DFT results

Pt2SSe3, neutral S-on-Pt antisite (next to 1 S and 5 Se) in a sheet, 24-atom cell by DFT-HSE06 → computed widest gap near the Fermi level 1.543 eV, computed gap between filled and empty levels 1.543 eV
Mo1 S6 V2 (C2/m), two-dimensional (2D) nanosheet, 2 layers by mBEEF (remark: doubtful) → density of states within about 0.2 eV of the Fermi level 0.344 states/eV per atom
Al1 Ca2 F8 (C2/m) by PET-MAD-S 1.6 (machine-learned potential) → volume 12.7 Å³/atom
Y3NiCu2Al3 (P-62m), (10-10) surface, 18.0 Å film by DFT-r2SCAN → work function 2.96 eV
(010)-oriented As1 Co1 Ti1 surface (Pnma), 5.5 Å film by r2SCAN+rVV10 → surface energy 2.55 J/m2
Co1 Ru2 Si3 Ti3 (Amm2) by DFT-HSE06 (remark: doubtful: the average over energy may be far from the value at the Fermi level itself, and can even change the other way) → density of states within about 0.4 eV of the Fermi level 0.362 states/eV per atom
Co1 Ge1 Li2 S4 (Pc), Fe_Co, 1 in 4 by PBE0-1/3 → computed widest gap near the Fermi level 4.576 eV, computed gap between filled and empty levels 4.576 eV, net spin moment of the cell 13 μB, largest spin moment on one atom 3.606 μB
Y4Cu3Zn (P4/mmm) by DFT-r2SCAN → lattice constant a 3.488 Å, lattice constant c 13.95 Å, density 5.985 g/cm³, mean distance to the nearest neighbour 3.007 Å, mean distance from Cu to its 8 nearest neighbours 3.006 Å
Si3 V5 (P63/mcm), Sb_Si, 1 in 12 by DFT-r2SCAN (remark: doubtful) → density of states within about 0.4 eV of the Fermi level 0.698 states/eV per atom, spin polarisation near the Fermi level -1.54 %, net spin moment of the cell 0.321 μB, largest spin moment on one atom 0.997 μB
Pt1 Se4 Ti1 (C2/m), two-dimensional (2D) nanosheet, 3 layers by r2SCAN+D3(BJ) → cleavage energy 0.45 J/m2
Al1 Fe2 Si1 (Pm-3m), neutral Si_Al (8-fold site), 32-atom cell, from the pure elements by TM (remark: doubtful: it includes the strain energy of another functional's geometry) → formation energy -0.80 eV
Se7 Ta2 Te1 W2 (Pm), neutral V_W (next to 4 Se and 2 Te), 24-atom cell by DFT-r2SCAN → density of states within about 0.4 eV of the Fermi level 0.352 states/eV per atom
TiGeO4 (C2/m), (100) surface, 9.3 Å film by r2SCAN+D3(BJ) → electron affinity 4.04 eV
Ti4TaGe3 (I4/mcm), neutral Ge vacancy (next to 2 Ta and 8 Ti), 32-atom cell by DFT-HSE06 → density of states within about 0.4 eV of the Fermi level 0.557 states/eV per atom
Fe6 Ge1 Mn1 (P-6m2), Zn_Fe (site 2 of 2), 1 in 18 by DFT-PBEsol (remark: doubtful) → density of states within about 0.4 eV of the Fermi level 1.050 states/eV per atom, spin polarisation near the Fermi level -11.40 %, net spin moment of the cell 15.27 μB, largest spin moment on one atom 2.450 μB
Fe3 Ni2 Pd1 Pt1 (P-1) by DFT-HSE06 (remark: doubtful: the cells may be in different spin or electronic states, so their differences needn't come from the stated change) → density of states within about 0.4 eV of the Fermi level 0.379 states/eV per atom, spin polarisation near the Fermi level -45.94 %, largest spin moment on one atom 3.345 μB
InAlAsSb (Pmn21), (100) surface, 15.1 Å film by SG4 (remark: doubtful: it includes the strain energy of another functional's geometry) → surface energy 0.49 J/m2
Cd3 S4 Zn1 (P3m1), Mn_Zn (site 1 of 2), 1 in 6 by PBEsol+DMFT → largest lasting moment of a d shell in the paramagnet 4.819 μB, largest instantaneous moment of a d shell 4.838 μB
V3Ru4Ni (I4/mmm) by DFT-r2SCAN → density of states within about 0.2 eV of the Fermi level 0.972 states/eV per atom
C2 Hf1 N2 Nb3 (Cm) by HISS → computed band gap 0.00 eV
Y2Au4ZnGa3 (C222), Ni substituting for Au (site 2 of 3), 1 in 12 by DFT-HSE06 → density of states within about 0.4 eV of the Fermi level 0.401 states/eV per atom
MgCd3Te4 (I-42m), neutral Te vacancy, 32-atom cell, from the pure elements by r2SCAN+rVV10 (remark: doubtful: it includes the strain energy of another functional's geometry) → formation energy 3.20 eV
Ru1 V2 (P-3m1) by optB86b-vdW → density of states within about 0.2 eV of the Fermi level 0.766 states/eV per atom, mean Fermi velocity 4.203 10⁵ m/s
Ga1 Mg4 Pt2 Si1 (P-6m2) by DFT-PBEsol → bulk modulus 102 GPa
As2 B3 In1 P2 (Amm2), neutral V_As, 72-atom cell, from the pure elements by r2SCAN+D3(BJ)-ATM+SOC (remark: doubtful: it includes the strain energy of another functional's geometry) → formation energy -0.26 eV
Ag1 O2 Rb1 (Cmcm) by DFT-PBEsol → volume 21.0 Å³/atom
Ir10CoNi (Cm) by PET-OMat-S (machine-learned potential) → bulk modulus 301 GPa
(100)-oriented Hf3 Si1 surface (I4/mmm), 6.2 Å film by DFT (LDA) → density of states within about 0.2 eV of the Fermi level 1.205 states/eV per atom
Cd2 Mg1 S1 Se2 (Immm) by DFT-PBEsol → lowest optical phonon at the zone centre (negative if imaginary) 63.13 cm⁻¹
La2 S3 Se1 (Imm2) by MACE-MPA-0+D3(BJ) (machine-learned potential) → shear modulus (Hill average) 18.30 GPa, Young's modulus (Hill average) 49.33 GPa, highest zone-centre vibration of the computed cell 334.0 cm⁻¹, energy of mixing from LaSe2 and LaS2 in the Immm structure -11.13 meV/atom, Poisson's ratio (Hill average) 0.348, longitudinal speed of sound in a polycrystal 4.009 km/s
Na2HgSnSe4 (I-4), (100) surface, 6.7 Å film by DFT-r2SCAN → electron affinity 3.66 eV
In2Al2BAs2P3 (Cm) by PET-OMat-S+D3(BJ) (machine-learned potential) → bulk modulus 79 GPa